Calculated properties

HSE06 on r2SCAN geometries run on amorphous ternary oxide containing indium and zinc in a mole ratio of 1 to 3, O atom (bonded to 2 In and 2 Zn; 3.27 Å from the defect) at an O vacancy holding one H (charge -1; as H on metal; the missing O was bonded to 1 In and 3 Zn; nearest metals In at 1.4 Å, Zn at 1.8 Å, Zn at 2.1 Å, Zn at 2.7 Å and Zn at 3.3 Å) (remark: such values missed their lab check; a learned potential made the glass; it may ionize in a larger cell; metals trap two of the electrons, and in HSE06 such forms are almost never as stable as charge +1) finished: quadrupole coupling C_Q of ¹⁷O = 2.79 MHz
LAK on r2SCAN geometries run on a-In–Ga–Zn–O with cation ratio In:Ga:Zn = 4:2:3, O atom (bonded to 4 In at 2.08 to 2.19 Å), quenched, defect-free, sample ID 2 (remark: such values missed their lab check; a learned potential made the glass) finished: quadrupole coupling C_Q of ¹⁷O = 1.05 MHz
DFT (r2SCAN) run on amorphous InGaZnO₄ generated with a cooling rate of 3 K/ps, O atom (bonded to 1 In, 1 Ga and 1 Zn; 3.76 Å from the defect) at an O vacancy (charge +2; the missing O was bonded to 2 In, 1 Ga and 1 Zn; nearest metals Zn at 2.0 Å, In at 2.4 Å, Ga at 2.6 Å, In at 2.8 Å and Zn at 3.2 Å) (remark: such values missed their lab check; a learned potential made the glass; the sign means little, as η is near 1) finished: quadrupole coupling C_Q of ¹⁷O = 3.51 MHz, field-gradient asymmetry η = 0.95
DFT (r2SCAN) run on amorphous In-Ga-Zn oxide (In:Ga:Zn = 1:3:6), O atom (bonded to 2 Ga and 1 Zn; 3.38 Å from the defect) at interstitial H (charge -1; as a hydroxyl; nearest metals Zn at 2.4 Å, Zn at 2.5 Å, Ga at 2.8 Å, Ga at 2.9 Å and Zn at 2.9 Å) (remark: such values missed their lab check; a learned potential made the glass; it may ionize in a larger cell; metals trap two of the electrons, and in HSE06 such forms are almost never as stable as charge +1) finished: quadrupole coupling C_Q of ¹⁷O = 5.60 MHz, field-gradient asymmetry η = 0.32